Simulation summary

Pd3Bi2Sb2 (C2/m) by DFT-r2SCAN -> nearest-neighbour Pd–Sb distance 2.66 angstrom, nearest-neighbour Pd–Bi distance 2.86 angstrom